| formula | functional | result |
|---|---|---|
| Bi(0001)/N-terminated ε-TaN-type TaN(11$\bar{2}$1) | r²SCAN+rVV10 | interface separation energy 1.01 J/m²; work of adhesion (capped at twice the metal surface energy) 0.622 J/m²; contact angle (CA) 0 °; interfacial separation 1.64 Å |
| P4/mmm Ba2Nb5O9(001) on P-3m1 Ti2O(0001), fit 2 | r²SCAN+rVV10 | work of separation per unit area 2.75 J/m²; d$_{min}$ (film–substrate) 2.02 Å; contact potential across the interface -1.43 eV |